Q: What does r2SCAN give for hexagonal B2Co6Sn5 (space group P-62m, hexagonal)?
A: The shortest Co–B distance is 2.00 Å, the shortest Sn–B distance is 2.57 Å and the shortest Co–Sn distance is 2.58 Å.

Task: estimate the r2SCAN result for monoclinic zinc thioaluminate (space group Pm, monoclinic).
Answer: E above hull 65 meV/atom, cohesive energy per atom 4.06 eV atom⁻¹ and D_calc 2.81 g cm⁻³
Experimentally, ZnAl2S4 (wurtzite, P63mc) has a density of 2.65 g/cm³ (direct experimental density, not x-ray).

Q: What does r2SCAN+rVV10 shifted to the HSE06 gap give for orthorhombic AgCl5K2Sr (space group Cmc2_1, orthorhombic)?
A: The direct optical absorption onset E_onset at 1 μm⁻¹ is 4.65 eV, the calculated offset of the absorption onset above the band gap is 0.10 eV, the direct optical absorption onset E_onset at 10 μm⁻¹ is 6.80 eV, the linear absorption coefficient (direct transitions, 589 nm) is 0.00 per μm and the ideal solar cell efficiency for a 0.5 μm thick absorber with direct absorption only is 0.0 %.

Q: What does r2SCAN give for ScV2Ga4 (space group I4/mmm)?
A: The net magnetization is 0.00 μB/atom.

Task: estimate the r2SCAN+rVV10 shifted to the HSE06 gap result for monoclinic (C2H10N2)Br2 (space group C2/m, monoclinic).
Answer: refractive index at 589 nm in a direction 27° from the a axis 1.68, index of refraction along b at a wavelength of 589 nm 1.71 and principal refractive index at 589 nm (axis inclined 16° to c) 1.72

Task: estimate the r2SCAN result for Ca4PdAg3 (space group P4/mmm).
Answer: K0 44 GPa

Task: estimate the r2SCAN + SOC result for triclinic C12H11Cl2HgNOS (space group P-1, triclinic).
Answer: r2SCAN band gap with spin-orbit coupling 2.82 eV

Q: What does r2SCAN give for NiSbS (space group P21/c)?
A: The resistivity–mean free path product along the worst axis is 36.9 ×10⁻¹⁶ Ω m².

Q: What does r2SCAN give for IrPdCuGa (space group F-43m)?
A: The heat of formation is -0.33 eV atom⁻¹.

Q: What does r2SCAN give for the 193Ir Mössbauer spectrum of monoclinic Ge3Ir4La4 (space group C2/c, monoclinic)?
A: The mean isomer shift δ with respect to metallic iridium is 0.75 mm/s.

Q: What does r2SCAN give for RhZn2 (space group Pnma)?
A: The density of electronic states at εF is 0.32 per eV per atom.

Q: What does r2SCAN give for orthorhombic B2TiW (space group Amm2, orthorhombic)?
A: The 44 component of the elastic stiffness tensor in Voigt notation is 244 GPa, the 55 component of the elastic stiffness tensor in Voigt notation is 228 GPa and the 66 component of the elastic stiffness tensor in Voigt notation is 281 GPa.